compound	case	theory	remark	result
Si(100)-(2×1), with one H on each dimer atom	reaction Si-H* + Hf(NEtMe)4 → Si-Hf(NEtMe)3* + HNEtMe (ligand exchange on a hydrogen-ended surface), 1.18 nm² cell	r2SCAN+rVV10	not checked against measurements	adsorption energy before reaction (negative if bound) -0.81 eV; energy of the separated products relative to the separated reactants 0.02 eV; reaction energy at the most stable site found, from separated reactants to separated products -0.25 eV; product-complex energy relative to the separated reactants (products adsorbed, not yet desorbed) -0.35 eV; energy required to desorb the gaseous product 0.37 eV
low-quartz SiO2 (0001) surface covered with geminal silanols at 9.7 OH groups per nm²	etch step (*O)2SiF2 + CH2F2(g) → (*O)SiF3 + *OCH2F (CH2F2 breaking the Si-O back bond), 1.44 nm² surface cell	rev-vdW-DF2//r2SCAN+rVV10	not checked against measurements	reactant adsorption energy (negative if bound) -0.33 eV; energy of reaction (infinitely separated reactants to product) 1.47 eV; ΔE_rxn (separated reactants → product, best site found) 0.55 eV